Calculated properties

[DD-RSH-CAM] trigonal Br3FrRb2 (P-3m1, No. 164), neutral V(Fr), supercell of 24 atoms: net spin magnetization integrated over the cell = 1 μ_B, highest spin moment of any atom = 0.160 μ_B
[r2SCAN+D3(BJ)] KHClI (Pm), neutral Cl vacancy, 32-atom cell: net spin magnetization integrated over the cell = 1 μ_B, highest spin moment of any atom = 0.608 μ_B